Simulation summary

| formula | symmetry | system | theory | remark | result |
|---|---|---|---|---|---|
| (Al, Ta) co-doped rutile TiO$_2$ with 1 Al and 1 Ta on Ti sites in 8 formula units | - | (101) film strained to lattice-match SnO$_2$, minimum-energy configuration among those sampled, P1 space group, ideal rutile coordinate system | r²SCAN+rVV10 | not checked against measurements; for one orientation of the dopants | lattice constant a 4.734 Å; lattice constant b 4.747 Å; lattice constant c 2.937 Å; volume per formula unit 32.93 Å³; largest deviation of a cell angle from 90° 3.6 degrees |
| cubic BAs | F-43m | Cr incorporated on the B sublattice ($\mathrm{Cr_{B}}$) | r²SCAN with HSE06 band edges | less sure for a partly filled d or f shell; a charge may not be stable; this method missed its lab check | transition level above valence band (0/-2) 1.80 eV; transition level below conduction band (0/-2) 0.02 eV |
| tetragonal LaRhAs | I4$_1$md | r2SCAN lattice parameters and atomic positions | LAK | - | product ρλ of resistivity and mean free path (constant mean free path, along a) 18.9 ×10⁻¹⁶ Ω m²; product ρλ of resistivity and mean free path (constant mean free path, along c) 32.7 ×10⁻¹⁶ Ω m²; product ρλ of resistivity and mean free path (constant mean free path, from the conductivity's mean over directions) 22.0 ×10⁻¹⁶ Ω m² |
| Pt at the Cu(111)/β-Si$_3$N$_4$(0001) coincidence interface | - | one solute per 0.50 nm² of interface, lattice-matched at 9:1 surface cells with a 0° twist, mismatch strain of -0.3% and -0.3% taken up by Si$_3$N$_4$ | RPBE | not checked against measurements; an idealized interface, with no sites tried inside the Si3N4 | segregation energy from a substitutional site in bulk Cu (negative if bound) (most stable site) -0.16 eV |
| amorphous In-Ga-O with In:Ga = 3:1 | - | Ga atom (with a share of the trapped electrons; neighbours O at 1.84, 1.87 and 1.89 Å; nearest metal In at 2.83 Å; 1.77 Å from the defect) at an O vacancy (charge 0; the missing O was bonded to 2 In and 2 Ga; nearest metals Ga at 1.8 Å, In at 1.9 Å, Ga at 2.2 Å, In at 2.7 Å and Ga at 3.3 Å) | r2SCAN meta-GGA | a learned potential made the glass; it may ionize in a larger cell | gain of s electrons in the atom's sphere (relative to the same atom without the defect) 0.07 |
| a-SiO$_2$ (4.1 OH/nm²) | - | full inhibitor layer of 2,2,6,6-tetramethyl-3,5-heptanedione (enol) (bound by Hthd + OH* → C11H19O2* + H2O), 1.45 nm² slab cell, inhibitor loading 1.4 molecules/nm² | optB88-vdW//r²SCAN+rVV10 | r2SCAN+rVV10 missed its lab check on layers' densities and losses; one patch of a glass that a learned potential made; the full layer is unfavourable at 200 °C and 100 Pa; the slab has a lower form | mean reaction energy per molecule -0.32 eV; reaction energy of putting back the most weakly held molecule -0.16 eV |
| amorphous In-Ga-Zn oxide (In:Ga:Zn = 1:2:1) | - | O atom (bonded to 1 In and 2 Ga; 1.79 Å from the defect) at an O vacancy (charge +2; the missing O was bonded to 1 In and 2 Ga; nearest metals In at 1.8 Å, Ga at 1.9 Å, Ga at 2.2 Å, Ga at 3.5 Å and Zn at 3.7 Å) | r2SCAN meta-GGA | not checked against measurements; a learned potential made the glass; includes a lasting rearrangement of the glass; without the cell's charged background, about 0.2 eV higher per unit of positive charge; with the core hole its sign may differ | initial-state O 1s binding-energy shift (relative to its element's mean in the defect-free film) 0.11 eV; initial-state O 1s binding-energy shift (relative to the same atom without the defect) 0.11 eV |
| Si | - | Ga-vacancy complex ($\mathrm{V_{Si}}$–$\mathrm{Ga_{Si}}$), charge 0, spin 1/2, about Cs symmetry, nucleus: Si with 3 Si at 2.37 to 2.44 Å, 3.73 Å from the atom with the most spin, mean of 2 alike | HSE06 hybrid DFT | the isotropic part lacks core polarization | isotropic ²⁹Si hyperfine coupling a -58.1 MHz; axial ²⁹Si hyperfine coupling b (A∥ = a + 2b) -4.01 MHz |
| wurtzite GaN with In on 33.3% of the cation sites | - | (0001) film at +3% biaxial strain, one quasi-random Ga32In16N48 cell | DFT (PBEsol) | not checked against measurements | lattice constant a 3.398 Å; lattice constant c 5.262 Å |
| InGaZnO$_4$ (amorphous, low density, 4.75 g/cm³) | - | O atom (of a hydroxyl; neighbours Ga at 1.89 Å (which has 4 O), In at 2.17 Å (5 O); H at 0.977 Å; 0.98 Å from the defect) at interstitial H (charge +1; as a hydroxyl; nearest metals Ga at 2.5 Å, Ga at 2.7 Å, In at 2.8 Å, Ga at 3.3 Å and Ga at 3.9 Å) | LAK ΔSCF on r²SCAN geometries | a learned potential made the glass; includes a lasting rearrangement of the glass; without the cell's charged background, about 0.2 eV higher per unit of positive charge | core-level O 1s binding-energy shift (relative to its element's mean in the defect-free film) 1.54 eV |
| amorphous SiO_x (x = 1.5) in a supercell of composition Si$_{44}$O$_{66}$ | - | reaction Si-Si + NH3 → Si-NH2 + H-Si of one molecule with one Si-Si bond, at one 2.33 Å bond picked as typical, with the attacked Si bonded to 3 O and 1 Si, and the leaving Si to 1 O and 3 Si at angles of 104°, 108° and 114° to the bond, with the molecule beside it, before it reacts | r²SCAN+rVV10 | the glass is a bond-switching model; other bonds change too | distance from the attacked Si to the leaving Si 2.33 Å; distance from the attacked Si to the molecule's N 3.77 Å; distance from the molecule's N to the transferred H 1.02 Å; distance from the leaving Si to the transferred H 4.24 Å |
| Mo substituting for one Si atom 2.1 Å beneath the Ru/Si-terminated (110) surface of CsCl-type RuSi | - | - | r²SCAN+rVV10 on rescaled rev-vdW-DF2 geometries | the same calculation in rev-vdW-DF2 missed its lab check on pure metals | substitution energy (Mo taken from solid Mo, Si returned to solid Si) 1.70 eV; segregation energy (from the like site 4.2 Å deep, negative if this site is favored) -0.60 eV |